Task: estimate the AM05 result for Cr4Mo3 (C2/m).
Answer: average DOS within approximately ±0.2 eV of the Fermi level 0.766 states/eV per atom

Q: What does EV93 give for rhombohedral Ti2RuAl2 (R3m, #160)?
A: The average DOS within approximately ±0.2 eV of the Fermi level is 0.713 states/eV per atom.